DFT results

formula & case & functional & remark & result \\
\hline
low quartz (SiO$_2$) & Be replacing Si, charge -2, C2 symmetry, atom: the defect's Be, with 4 O as neighbours & HSE06 at r2SCAN's lattice & - & single-atom (Einstein) wavenumber (stiffest axis, with all other atoms held) 713 cm-1 \\
diamond cubic Si & pair made of the H interstitial and a substitutional Zn dopant, charge 0, C1 but nearly Cs symmetry, atom: the defect's H, with 1 Si and 1 Zn as neighbours & DFT-r2SCAN & a nearby empty level may soften the modes too much & single-atom (Einstein) wavenumber (stiffest axis, with all other atoms held) 2262 cm-1; single-atom (Einstein) wavenumber (middle axis, with all other atoms held) 471 cm-1; single-atom (Einstein) wavenumber (softest axis, with all other atoms held) 335 cm-1 \\
monoclinic HfO$_2$ & pair made of the N interstitial and Zr replacing Hf, charge +3, C1 symmetry, atom: the defect's N, with 3 O, 1 Zr and 2 Hf as neighbours & DFT-r2SCAN & the structure may be metastable in r2SCAN & single-atom (Einstein) wavenumber (stiffest axis, with all other atoms held) 912 cm-1; single-atom (Einstein) wavenumber (middle axis, with all other atoms held) 711 cm-1; single-atom (Einstein) wavenumber (softest axis, with all other atoms held) 647 cm-1 \\
4H-SiC & pair made of O replacing C and O replacing C, 4H polytype, charge +2, C1 symmetry, atom: the defect's O with the shorter distance to its nearest Si, with 3 Si as neighbours & HSE06 at r2SCAN's lattice & - & single-atom (Einstein) wavenumber (stiffest axis, with all other atoms held) 591 cm-1 \\
beta-Si$_3$N$_4$ & pair made of the H interstitial and the H interstitial, charge 0, C3h symmetry, atom: one of the defect's two H, with 1 H as neighbours & DFT-r2SCAN & - & single-atom (Einstein) wavenumber (stiffest axis, with all other atoms held) 3160 cm-1; single-atom (Einstein) wavenumber (middle axis, with all other atoms held) 582 cm-1; single-atom (Einstein) wavenumber (softest axis, with all other atoms held) 577 cm-1 \\